We ran DFT (r2SCAN) on near-interfacial V_O defect with one F atom added, a-ZrO2 on a-Al2O3 (a-Al2O3 side of interface 1, d = 0.1 Å) (remark: one site in one model; the glass itself may hold the carrier; the defect moves or rebonds away from this site; includes a wider rearrangement of the stack; the same calculation in HSE06 missed its lab check) and found that its ε(+1/-1) − E_VBM, a-ZrO2 is 3.76 eV.